crystal  space group  case  theory  remark  surface energy γ [J m-2]
S<sub>2</sub>Sc<sub>3</sub>  R-3m  (11-20) slab, 5.3-Å-thick slab  DFT-LDA  doubtful: it includes the strain energy of another functional's geometry  1.41